According to r²SCAN+rVV10, a Cl atom (in BClH2N; bonded to B) of the adsorbed product of the step O-BCl2* + NH3 → O-BCl(NH2)* + HCl (earlier: BCl3 binds at O-H and loses Cl as HCl) on α-cristobalite SiO2(101) with 4.9 single silanols per nm² (coverage 0.61 per nm²) (remark: the product may have lower forms) has a bond length Cl-B of 1.79 Å and a height above the adsorbate-free surface's top heavy atom of 1.5 Å.
At the ωB97M-V/SMD//B3LYP-D4 with no outer waters level, the aqueous conversion of [CoF2(H2O)4] (octahedral, quartet) to [CoF2(H2O)2] (tetrahedral, quartet) (reaction balanced with liquid water) (remark: not checked against measurements) shows a standard Gibbs energy change at 25 °C of 4.8 kJ/mol.
According to harmonic transition-state theory on r²SCAN+rVV10//rev-vdW-DF2, the reaction AlH(dmap)* → Al(dmap)* + H* on Cu(111) (dmap: 1-dimethylamino-2-propoxide) (remark: the same calculation in rev-vdW-DF2 missed its lab check on barriers) has a log10 of the forward rate constant in s⁻¹ (200 °C) of 13.0, a log10 of the forward rate constant in s⁻¹ (300 °C) of 13.1, a log10 of the forward rate constant in s⁻¹ (400 °C) of 13.1 and a log10 of the backward rate constant in s⁻¹ (300 °C, per site at unit coverages) of 11.6.
At the r²SCAN+rVV10 level, hexafluoroacetylacetone (enol) adsorbed on Si0.5Ge0.5(100)-(2×1), with one Cl on each dimer atom (associative (non-dissociative) adsorption at 0.82 nm⁻²) (remark: not checked against measurements; one random arrangement of the alloy) shows an adsorption energy (negative if bound) of -0.43 eV.
According to DFT-r2SCAN, an In atom (neighbours O at 2.13, 2.19, 2.21 and 2.33 Å; H at 1.80 Å; nearest metal Zn at 3.07 Å; 1.8 Å from the defect) at interstitial H (charge -1; as H on metal; nearest metals In at 1.8 Å, In at 2.0 Å, Zn at 3.0 Å, Zn at 3.0 Å and Zn at 3.2 Å) in amorphous phase of In-Ga-Zn-O with 1:1:4 cation stoichiometry (remark: not checked against measurements; a learned potential made the glass; usually not the lowest form at this charge; includes a lasting rearrangement of the glass; without the cell's charged background, about 0.2 eV higher per unit of positive charge; with the core hole its sign may differ) has an initial-state In 1s binding-energy shift (relative to its element's mean in the defect-free film) of 0.44 eV and an initial-state In 1s binding-energy shift (relative to the same atom without the defect) of 0.05 eV.
According to PBE0-D3(BJ)//ωB97X-D3(BJ), the gas-phase dissociative electron attachment e⁻ + B(OMe)3 → B(OMe)2⁻ + OCH3 (remark: not checked against measurements) has a thermochemical threshold energy at 0 K of 5.17 eV.
At the PBEsol in Quantum ESPRESSO on r²SCAN+rVV10 geometries level, a short-circuited HfN(111)/AlN(0001)/HfN(111) capacitor with a wurtzite film and N-terminated electrodes (t_FE = 8 cation layers, HfN (rock salt) strained to the FE, abrupt interfaces, single domain) (remark: the same calculation in HSE06 missed its lab check) shows an electron barrier (interface that the polarization points away from) of 0.77 eV, an electron barrier (interface that the polarization points toward) of 2.35 eV, a hole barrier (interface that the polarization points away from) of 3.47 eV and a hole barrier (interface that the polarization points toward) of 1.90 eV.
At the RPBE//rev-vdW-DF2 level, the reaction 13/15 Al3Ta(s) + TaCl5(g) → 14/15 Ta2Al(s) + 5/6 [AlCl3]2(g) (remark: this method missed its lab check, putting depositions too far uphill) shows an electronic reaction energy of -1.46 eV, a reaction free energy with each gas at 1 bar (200 °C) of -1.38 eV, a reaction free energy with each gas at 1 bar (300 °C) of -1.37 eV and a reaction free energy with each gas at 1 bar (400 °C) of -1.36 eV.
At the r²SCAN+rVV10 level, Mg and Zr co-doped wurtzite AlN (8.33% and 8.33% of cation sites, respectively) ((0001) film, equibiaxial strain 0%, one SQS realization, cell contents Al40Mg4Zr4N48) shows an effective coordination number of N of 3.9 and a mean bond length of N of 1.915 Å.
At the PBE0-D3(BJ)//ωB97X-D3(BJ) level, gaseous ZnCl(dmp) (name: chloro(3-dimethylaminopropyl)zinc) (remark: not checked against measurements; the ion is at best metastable) shows an anion vertical detachment energy of 0.86 eV.
At the PW6B95-D3(BJ)//ωB97X-D3(BJ) level, the reactant complex of the gas-phase ligand exchange CuCl + SiH(CH3)3 → CuH + SiCl(CH3)3 (singlet) (remark: not checked against measurements) shows an enthalpy at 298 K relative to the separated reactants of -112.8 kJ/mol.
At the HSE06//r²SCAN+rVV10 level, initially bare monoclinic HfO2(-111), after replacing 1.5 O per nm² by S (1.31 nm² cell) shows a shift of the vacuum level from the unmodified surface (against the potential deep in the slab) of 0.50 eV.
According to PBEsol ΔSCF on r²SCAN+rVV10 geometries, a C atom (bonded to 3 H and Si; one of 3 alike) of intact adsorbed SiMe3F on (2×2)-O/Ru(0001) (0.25 ML, hcp hollow) (at a coverage of 0.99/nm²) (remark: not checked against measurements; the hole is probably overscreened in this small cell) has a core-level C 1s binding-energy shift (relative to C bonded to 3 H and Si in gaseous SiMe3F, after adding the adsorbate-free surface's work function) of -0.58 eV.
According to r²SCAN+rVV10, La-doped, O-deficient Pca2_1 ZrO2 with La on 6.25% of cation sites and O vacancies on 1.56% (charge-compensating) plus 1.56% (uncompensated) of the O sites (σ = 0, single SQS configuration, Zr30La2O62) (remark: the gap is narrow, which makes responses unsure) has an effective polar phonon frequency of 293 cm-1.
According to ωB97M-V without VV10//ωB97X-D3(BJ), gaseous Ta(NtBu)Cl (name: (tert-butylimido)chlorotantalum) (remark: not checked against measurements; spin-contaminated) has a mean static electronic polarizability of 20.0 Å³.
At the DFT-PBEsol level, randomly distributed substitutional B on Si sites in NiSi (nickel monosilicide) (space group Pnma, No. 62) (c = 3.1/100 per lattice site, or 6% relative to Si sites only) shows a typical distance from B to the nearest B of 4.54 Å, a typical distance from B to the nearest Si of 2.49 Å, a typical distance from B to the nearest Ni of 2.08 Å, a typical distance from Si to the nearest Si of 2.61 Å, a typical distance from Si to the nearest Ni of 2.26 Å and a typical distance from Ni to the nearest Ni of 2.62 Å.
According to CCSD(T)//PBE0-D3(BJ), the gas-phase reaction Hf(NMe2)2(OH)2 → Hf(NMe2)(OH)2 + NMe2 (remark: not checked against measurements) has a bond dissociation enthalpy at 298 K of 380.6 kJ/mol.
At the ωB97M-V/C-PCM//B3LYP-D4 level, the aqueous oxidation of the Ge-H bond of GeH(GeH3)2-H (a cluster model of germanium) by H2O2 (no further explicit waters, etchant at 1 mol/L, one-step oxidation) (remark: this method missed its lab check) shows a Gibbs energy of the reactant complex relative to the separated reactants (25 °C) of 34.2 kJ/mol and a Gibbs energy of the product complex relative to the separated reactants (25 °C) of -328.7 kJ/mol.
According to HSE06 on r²SCAN geometries, the single-layer Shockley stacking fault, (3,1) in Zhdanov's notation, in the (0001) plane of SiC (carborundum) (space group P63mc, No. 186) (n-type 4H, Zhdanov symbol counted toward the Si-face, n = 2×10²⁰ cm⁻³ free carriers) (remark: not checked against measurements) has a fault energy of -5.0 mJ/m².
According to ωB97X-D3(BJ), the product complex of the gas-phase ligand exchange GeCl4 + Al(N(CH3)2)3 → GeCl3N(CH3)2 + Al(N(CH3)2)2Cl (multiplicity: singlet) has an entropy at 298 K and 1 bar relative to the separated reactants of -201.6 J/(mol K), a Ge-N distance (additional bond between the two reactants) of 2.03 Å, a Ge-N Mayer bond order (additional bond between the two reactants) of 0.65 and a total Hirshfeld charge on the first reactant's atoms of -0.27 e.
According to PBEsol + transition-state theory with r²SCAN vibrations, LuSi (lutetium monosilicide) (space group Cmcm, No. 63) (off-stoichiometric, +0.2 at.% Si) (remark: the same calculation in r2SCAN missed its lab check on diffusion in compounds; a lower path may exist) has a Arrhenius activation energy at 300 °C of the net-transport (not tracer) diffusivity of Lu (along b) of 2.75 eV, a log10 of the net-transport (not tracer) diffusivity of Lu in cm²/s at 100 °C (along b) of -42.2, a log10 of the net-transport (not tracer) diffusivity of Lu in cm²/s at 300 °C (along b) of -29.3 and a log10 of the net-transport (not tracer) diffusivity of Lu in cm²/s at 400 °C (along b) of -25.7.
According to DFT-HSE06, interstitial O in AlSb (space group F-43m) (remark: a further charge may be stable; a lower state may be missing; this method missed its lab check) has a highest stable charge of 0.00 e and a lowest stable charge of -2 e.
At the LAK on r²SCAN geometries level, an O atom (bonded to 3 In and 1 Ga at 1.93 to 2.61 Å) in amorphous phase of In-Ga-Zn-O with 4:1:1 cation stoichiometry (quenched, defect-free, sample ID 3) (remark: such values missed their lab check; a learned potential made the glass) shows a quadrupole coupling C_Q of ¹⁷O of 4.36 MHz.
According to DFT-r2SCAN, an O atom (bonded to 4 Zn at 1.89 to 2.05 Å) in In-Zn-O in the amorphous phase (In:Zn at. ratio 1:3) (quenched, defect-free, sample ID 2) (remark: such values missed their lab check; a learned potential made the glass) has a quadrupole coupling C_Q of ¹⁷O of 3.33 MHz and a field-gradient asymmetry η of 0.25.